optB88-vdW on rev-vdW-DF2 geometries run on unmodified niobium (110), ordered monolayer of the carboxylic acid C13H26O2 (R-COOH → RCOO* + ½ H2, R = dodecyl) (remark: this kind of calculation missed its lab check; at one density or more, a carboxylate has bent over, and binds through its carbon too) finished: molecular areal density of lowest energy per molecule (candidates 3.72, 4.34 and 5.21) = 3.72 molecules/nm²
r2SCAN+rVV10 on rev-vdW-DF2 geometries run on bare AlN(10-10), ordered monolayer of the sulfonic acid C18H38O3S (R-SO3H → RSO3* + H*, R = octadecyl, H* on a surface anion) (remark: this kind of calculation missed its lab check) finished: molecular areal density of lowest energy per molecule (candidates 2.59, 3.24 and 4.32) = 3.24 molecules/nm²
optB88-vdW on rev-vdW-DF2 geometries run on bare RuAl(110), ordered monolayer of the alkyne C14H26 (R-C≡CH → RCC* + ½ H2, R = dodecyl) (remark: this kind of calculation missed its lab check; r2SCAN+rVV10's magnetism here may be an artefact) finished: molecular areal density of lowest energy per molecule (candidates 3.19, 3.99 and 5.32) = 3.99 molecules/nm²
BEEF-vdW on rev-vdW-DF2 geometries run on unmodified cobalt (0001), ordered monolayer of the phosphonic acid C18H39O3P (R-PO(OH)2 → RPO3* + H2, R = octadecyl) (remark: this kind of calculation missed its lab check) finished: molecular areal density of lowest energy per molecule (candidates 3.17, 3.81 and 4.76) = 4.76 molecules/nm²
optB88-vdW on rev-vdW-DF2 geometries run on bare Ru(0001), ordered monolayer of the carboxylic acid C19H38O2 (R-COOH → RCOO* + ½ H2, R = octadecyl) (remark: this kind of calculation missed its lab check) finished: molecular areal density of lowest energy per molecule (candidates 3.97, 4.54 and 5.29) = 4.54 molecules/nm²
BEEF-vdW on rev-vdW-DF2 geometries run on bare MgO(100), ordered monolayer of the phosphonic acid C4H11O3P (R-PO(OH)2 → RPO3H* + H*, R = butyl, H* on a surface anion) (remark: this kind of calculation missed its lab check; at one density or more, protons moved, so the layer isn't quite the equation's product; at one density or more, the molecules pull a cation off the surface, and may etch it) finished: molecular areal density of lowest energy per molecule (candidates 3.25, 3.79 and 4.55) = 4.55 molecules/nm²
r2SCAN+rVV10 on rev-vdW-DF2 geometries run on unpassivated (110) face of rutile-structured TiO2, ordered monolayer of the phosphonic acid C6H6F9O3P (R-PO(OH)2 → RPO3H* + H*, R = 1H,1H,2H,2H-perfluorohexyl, H* on a surface anion) (remark: this kind of calculation missed its lab check; sensitive to the slab's thickness; at one density or more, protons moved, so the layer isn't quite the equation's product) finished: molecular areal density of lowest energy per molecule (candidates 2.09, 2.61 and 3.49) = 2.09 molecules/nm²
BEEF-vdW on rev-vdW-DF2 geometries run on 4H-SiC(0001) surface with 1 ML OH (one per outermost Si atom), ordered monolayer of the aminosilane C15H33NSi (O-H* + R-SiMe2(NMe2) → O-SiMe2R* + HNMe2, R = undec-10-enyl) (remark: this kind of calculation missed its lab check; on the hexagonally stacked one of this polytype's two terraces; at one density or more, the reference surface relaxed to a lower form) finished: molecular areal density of lowest energy per molecule (candidates 2.04, 2.44 and 3.05) = 2.04 molecules/nm²